Within r2SCAN, TiPd$_{2}$ (space group I4/mmm, #139) is found to have a density of 9.48 g/cm³, an energy above competing phases of -6 meV/atom, a cohesive energy of 4.94 eV/atom and a states at Fermi level of 0.65 per eV per atom. K$_{4}$P$_{2}$O$_{6}$·4H$_{2}$O (space group Cc, #9) was studied in HSE06, where its calculated band gap equals 6.15 eV.